Computed values

formula & symmetry & case & method & volume [Å³ per atom] \\
\hline
Sr$_2$SnC$_3$ & #2 & - & r²SCAN+rVV10 & 24.0 \\
Ni$_2$H(OH) & #164 & - & r²SCAN+rVV10 & 7.6 \\
TiWN$_2$ & #44 & - & DFT-r2SCAN & 9.8 \\
BaCuGaP$_2$ & #14 & - & DFT-r2SCAN & 21.3 \\
KAu (potassium auride) & #225 & - & DFT-r2SCAN & 36.9 \\
NaPb$_3$PmO$_5$ & #11 & - & DFT-r2SCAN & 19.1 \\
MnGeS$_3$ & #20 & - & DFT-r2SCAN & 23.2 \\
CuScSnS$_3$ & #36 & - & r²SCAN+rVV10 & 19.9 \\
NaVSO$_3$F$_4$ & #11 & - & r²SCAN+U & 15.1 \\
Y3N & P3m1 & - & DFT-r2SCAN & 23.7 \\
Cu$_4$WSe$_5$ & #143 & - & r²SCAN+rVV10 & 19.4 \\
Mg$_2$TiO$_3$ & #157 & treated as non-magnetic & r²SCAN+U & 9.5 \\